Formula; Symmetry; System; Method; Remark; Enthalpy of formation [eV per atom]
TiHf4CN4; #160; -; SevenNet-l3i5 (machine-learned potential); -; -1.6
Fe5Co6Pt2Ni; P4mm; -; PET-OMat-S (machine-learned potential); -; -0.1
SiGe; #194; -; DFT-PBE; -; 0.4
Ga2Tl2SeTe3; #42; -; PW91; doubtful: it includes the strain energy of another functional's geometry; -0.4
ZrSnSr2O6; #87; -; optB88-vdW; doubtful: it includes the strain energy of another functional's geometry; -3.2
Al2In5N5Sb2; #160; -; TPSS; doubtful: it includes the strain energy of another functional's geometry; 0.0
Ba2SbTaO6; #123; -; DFT-PBE; -; -2.5
Al2In2FeTb; #63; -; DFT-PBE; -; -0.3
MoTi; #65; -; DFT-PBE; -; -0.1
VNbSe5; #31; -; DFT-PBE; -; -0.5
SnHfO4; #88; -; DFT-PBE; -; -2.4
MnCsP; #129; magnetic ordering: ferromagnetic; DFT-PBEsol; -; -0.5